{"compound": "Sc₂Ni₃Zn", "space_group": "P6₃/mmc", "method": "GGA-PBEsol", "N(E) within ~0.4 eV of E_F [states/eV per atom]": 0.652}
{"compound": "SrCaAs₂P₄", "space_group": "P1", "method": "r²SCAN", "electron band mass [m0]": 0.35}